Simulation summary

crystal & space group & system & functional & remark & result \\
\hline
a-La$_{2}$O$_{3}$ & - & lanthanum-site silver, ⟨…⟩ over sites & DFT-HSE06 & this method missed its lab check; a learned potential made the glass & E$_{vert}$(-1→-2) referenced to the valence band maximum 2.88 eV; vertical charge transition level below the CBM, charge -1 to -2 1.90 eV; E$_{vert}$(-2→-1) referenced to the valence band maximum 0.34 eV; vertical charge transition level below the CBM, charge -2 to -1 4.43 eV \\
Al(110) contact to single-layer WS$_{2}$ & - & - & r2SCAN+rVV10 & - & vacuum level shift on adding the 2D layer 0.163 eV \\
Ta3RhPt2 & P4/mmm & - & DFT-r2SCAN & - & electric field gradient V$_{zz}$ at Pt -17.5 ×10²¹ V/m²; asymmetry parameter of the electric field gradient at Pt 0.00 \\
PtZn2Ga8 & C2/m & - & DFT-r2SCAN & - & electric field gradient V$_{zz}$ at Pt -4.41 ×10²¹ V/m²; asymmetry parameter of the electric field gradient at Pt 0.13 \\
cubic CsPbCl$_{3}$(110) covered by orthorhombic V$_{2}$MoO$_{8}$(010) & - & - & r2SCAN+rVV10 with HSE06 band edges & this method missed its lab check & conduction-band edge of the film above that of the substrate -2.30 eV \\
Tl2Pm2US6 & C2/m & - & r2SCAN+rVV10 & 4f levels left out & ΔH$_{f}$ (incl. SOC) -1.661 eV per atom \\
ScAg2Au & I-4m2 & - & DFT-r2SCAN & - & electric field gradient V$_{zz}$ at Au -9.74 ×10²¹ V/m²; asymmetry parameter of the electric field gradient at Au 0.00 \\
tetragonal Yb$_{2}$Pt$_{2}$Pb & P4/mbm, #127 & - & DFT-r2SCAN & - & N(E$_{F}$) with SOC 1.77 per eV per atom \\